First-principles data

- half-Heusler HoNiBi: r²SCAN shear modulus 57.0 GPa, Young's modulus E 141 GPa, Poisson ratio 0.24, crystallographic density D_x 10.9 g cm⁻³, bulk modulus B 91.0 GPa, universal anisotropic index 0.19
- tetragonal Ti₂RuCu (space group P4/mmm, #123): r²SCAN average Bader volume per Ti atom 10.0 Å^3, average Bader volume per Ru atom 21.3 Å^3, average Bader volume per Cu atom 16.1 Å^3